Simulation summary

Q: What does r2SCAN meta-GGA give for thallium yttrium mercury telluride (TlYHgTe3) (space group Cmcm, orthorhombic)?
A: The shear modulus is 9 GPa and the Young's modulus is 24 GPa.

Task: estimate the r2SCAN meta-GGA result for rhenium ruthenium boride (Re5RuB12) (space group P-62m, hexagonal).
Answer: shear modulus 284 GPa and Young's modulus 669 GPa

Q: What does r2SCAN meta-GGA give for EuGe2-type barium silicide?
A: The shear modulus is 42 GPa and the Young's modulus is 100 GPa.

Task: estimate the r2SCAN meta-GGA result for lithium scandium germanide (LiScGe) (space group P-62m, hexagonal).
Answer: shear modulus 57 GPa and Young's modulus 135 GPa